Computed values

O₂ adsorbate on α-quartz SiO₂(0001) with 9.7 F atoms nm⁻², coverage 0.70 per nm², intact
functional: r²SCAN+rVV10
minimum nonbonded O(ads)···Si(surf) distance: 3.39 Å
largest Δd(O-O) on adsorption: 0.000 Å